Computed values

Q: What does r2SCAN give for the (510) surface of V3W6Mo2 (C2/m)?
A: The workfunction is 4.21 eV.

Task: estimate the r2SCAN result for the (0001) surface of ScW2C3 (P63/mmc).
Answer: workfunction 2.95 eV

Task: estimate the r2SCAN result for the (02-21) surface of Sc6Sn2O (P-3m1).
Answer: workfunction 3.37 eV

Q: What does r2SCAN give for the (201) surface of Zr5Si4 (P4_12_12)?
A: The workfunction is 4.00 eV.

Q: What does r2SCAN give for the (131) surface of ScGe3 (Cmcm)?
A: The workfunction is 4.20 eV.

Task: estimate the PBEsol result for the (113) surface of LiNiRhSb (P4/nmm) (no spin).
Answer: workfunction 4.11 eV

Q: What does r2SCAN give for the (211) surface of WMoTc2 (Fm-3m)?
A: The workfunction is 4.35 eV.

Q: What does r2SCAN give for the (401) surface of YZr5N4 (C2/m)?
A: The workfunction is 3.42 eV.

Task: estimate the r2SCAN result for the (10-10) surface of Zr6Ti2Re (R-3).
Answer: workfunction 4.02 eV

Q: What does r2SCAN give for the (02-21) surface of RuSi7 (R-3)?
A: The workfunction is 4.53 eV.

Task: estimate the r2SCAN result for the (10-10) surface of Sn2SbTe3 (P-3m1).
Answer: workfunction 4.44 eV

Task: estimate the r2SCAN+rVV10 result for the (11-22) surface of PaOs3B (P-6m2).
Answer: workfunction 4.35 eV

Q: What does LDA give for the (011) surface of Pd3Se4 (C2/m)?
A: The workfunction is 5.37 eV.

Q: What does r2SCAN give for the (331) surface of Fe3Pt (Fm-3m)?
A: The workfunction is 4.42 eV.

Task: estimate the r2SCAN result for the (110) surface of CdAl3Sb4 (I-42m).
Answer: workfunction 4.05 eV

Task: estimate the PBEsol result for the (311) surface of LaO (Fm-3m).
Answer: workfunction 2.48 eV

Task: estimate the r2SCAN result for the (01-11) surface of Nb19Ge5 (P-3).
Answer: workfunction 3.81 eV

Task: estimate the r2SCAN result for the (10-11) surface of Ca2Pd3Zn (R-3m).
Answer: workfunction 2.90 eV

Q: What does r2SCAN give for the (110) surface of Sc6Al2N (Fm-3m)?
A: The workfunction is 3.38 eV.

Task: estimate the r2SCAN result for the (101) surface of W2B (I4/mcm).
Answer: workfunction 4.37 eV

Task: estimate the r2SCAN result for the (112) surface of VSi2 (Ccce).
Answer: workfunction 4.68 eV
Experiment gives VSi2 (P6222) a work function of 3.2 eV (298 K).

Task: estimate the r2SCAN result for the (10-10) surface of Mg2IrSn (P6_3/mmc).
Answer: workfunction 4.05 eV

Q: What does PBEsol give for the (331) surface of V2CrFe (Fm-3m) (no spin)?
A: The workfunction is 4.33 eV.

Q: What does r2SCAN give for the (11-24) surface of BaCaAu4 (P6/mmm)?
A: The workfunction is 3.04 eV.

Task: estimate the r2SCAN result for the (10-11) surface of ZrTi2 (P6/mmm).
Answer: workfunction 3.75 eV

Task: estimate the r2SCAN result for the (114) surface of Sc3CoGa2Al9 (P4/mmm) (NM calculation).
Answer: workfunction 4.38 eV

Task: estimate the r2SCAN result for the (114) surface of V6IrSi (P-4m2).
Answer: workfunction 4.25 eV

Q: What does r2SCAN+rVV10 give for the (111) surface of Ba2ZnTaO6 (Fm-3m)?
A: The workfunction is 4.93 eV.

Task: estimate the r2SCAN result for the (20-1) surface of Fe2CoNi3Pt3 (C2).
Answer: workfunction 5.00 eV

Q: What does r2SCAN+rVV10 give for the (30-31) surface of ZrPd2Be3 (P6/mmm)?
A: The workfunction is 4.08 eV.

Q: What does r2SCAN+rVV10 give for the (010) surface of AlGe3O8 (Cmmm)?
A: The workfunction is 8.46 eV.

Q: What does r2SCAN give for the (112) surface of RhPO4 (Cmcm)?
A: The workfunction is 7.05 eV.